SCAN+rVV10 predicts that Sc2GeSb2Te7 in P-3m1 (+2% biaxial strain in the (0001) plane) has a strain energy of 5.660 meV per atom and an average in-plane normal stress (+ tensile, − compressive) of 1.514 GPa.

SevenNet-l3i5 (machine-learned potential) gives SrMgC2O6 in R-3, #148 (+2% biaxial strain in the (0001) plane, other dimensions held) a strain energy of 6.635 meV per atom and an average in-plane normal stress (+ tensile, − compressive) of 4.254 GPa.

vdW-DF-cx gives wolframite-type ScTaO4 (-2% uniaxial strain along [010]) a strain energy of 2.181 meV per atom and a uniaxial stress (+ tensile, − compressive) of -3.019 GPa.

PET-MAD-S 1.6 (machine-learned potential) gives fluorite-type PtAl2 in Fm-3m (+2.25% shear strain between [001] and [110]) a strain energy of 1.114 meV per atom and a shear component of the stress tensor of 0.848 GPa.

PBEsol predicts that BaCdOPo in P63mc, #186 (+2.25% biaxial strain in the (10-10) plane, other dimensions held) has a strain energy of 7.157 meV per atom and an average in-plane normal stress (+ tensile, − compressive) of 1.674 GPa.

HSE06 gives NbRu2Al in Fm-3m (+1.5% biaxial strain in the (001) plane, other dimensions held) a strain energy of 12.16 meV per atom and an average in-plane normal stress (+ tensile, − compressive) of 8.737 GPa.

r2SCAN+D3(BJ)-ATM predicts that AgGaGeSe4 in I-4, #82 (+2.4% uniaxial strain along [100], other dimensions held) has a strain energy of 2.356 meV per atom and a uniaxial stress (+ tensile, − compressive) of 1.237 GPa.

SCAN+rVV10 predicts that CdBe4S2Se3 in Imm2, #44 (+3% uniaxial strain along [010]) has a strain energy of 5.611 meV per atom and a uniaxial stress (+ tensile, − compressive) of 3.271 GPa.

PBEsol predicts that Mg2Sc2Ni in I4/mmm (-2% biaxial strain in the (001) plane) (remark: doubtful) has a strain energy of 3.535 meV per atom.

PET-OMAD-S (machine-learned potential) predicts that Al4PAs3 in R3m, #160 (+1% biaxial strain in the (0001) plane) has a strain energy of 2.114 meV per atom and an average in-plane normal stress (+ tensile, − compressive) of 1.506 GPa.

MACE-MPA-0+D3(BJ) (machine-learned potential) gives β-Cu2HgI4 in I-42m, #121 (+3% uniaxial strain along [001], other dimensions held) a strain energy of 2.122 meV per atom and a uniaxial stress (+ tensile, − compressive) of 0.683 GPa.

r²SCAN predicts that GaAlNP in P3m1, #156 (-0.75% uniaxial strain along [11-20]) has a strain energy of 0.386 meV per atom and a uniaxial stress (+ tensile, − compressive) of -1.228 GPa.

r²SCAN gives MgZnTe2 in I-42d (-0.5% biaxial strain in the (110) plane) a strain energy of 0.358 meV per atom and an average in-plane normal stress (+ tensile, − compressive) of -0.371 GPa.

PET-OMAD-S (machine-learned potential) gives AlB2N3 in P3m1, #156 (+1% uniaxial strain along [11-20]) a strain energy of 1.132 meV per atom and a uniaxial stress (+ tensile, − compressive) of 4.804 GPa.

CHGNet 0.3.0 (machine-learned potential) gives Ba2CuAu in P63/mmc, #194 (-1.5% uniaxial strain along [1-100]) a strain energy of 0.536 meV per atom and a uniaxial stress (+ tensile, − compressive) of -0.301 GPa.

SG4 predicts that Ga4P2AsSb in P3m1, #156 (+2% uniaxial strain along [1-100]) has a strain energy of 2.341 meV per atom and a uniaxial stress (+ tensile, − compressive) of 1.977 GPa.

PET-OMAD-S (machine-learned potential) gives beta-Ga2O3 (+1.5% biaxial strain in the (010) plane) a strain energy of 5.038 meV per atom and an average in-plane normal stress (+ tensile, − compressive) of 4.971 GPa.

PBEsol gives CdHg2ZnTe4 in P-4m2 (-1% biaxial strain in the (110) plane) a strain energy of 0.810 meV per atom and an average in-plane normal stress (+ tensile, − compressive) of -0.424 GPa.

SevenNet-0 (machine-learned potential) gives Zr2CO in R-3m, #166 (+0.5% uniaxial strain along [0001]) a strain energy of 0.182 meV per atom and a uniaxial stress (+ tensile, − compressive) of 0.936 GPa.

PET-OMat-S (machine-learned potential) predicts that MgZn2S2Se in P3m1, #156 (+1% biaxial strain in the (0001) plane, other dimensions held) has a strain energy of 1.923 meV per atom and an average in-plane normal stress (+ tensile, − compressive) of 1.349 GPa.

PBEsol gives BaGeO3 in R-3 (+1% biaxial strain in the (11-20) plane) a strain energy of 1.305 meV per atom and an average in-plane normal stress (+ tensile, − compressive) of 1.465 GPa.

PBEsol gives InGa4P5 in R3m, #160 (-1% uniaxial strain along [0001]) a strain energy of 0.990 meV per atom and a uniaxial stress (+ tensile, − compressive) of -1.498 GPa.

SevenNet-l3i5 (machine-learned potential) gives Si5CGe4 in R3m, #160 (-3% uniaxial strain along [0001], other dimensions held) a strain energy of 10.36 meV per atom and a uniaxial stress (+ tensile, − compressive) of -5.745 GPa.

AM05 predicts that In3BN3P in P3m1, #156 (+2% biaxial strain in the (11-20) plane) has a strain energy of 9.658 meV per atom and an average in-plane normal stress (+ tensile, − compressive) of 5.345 GPa.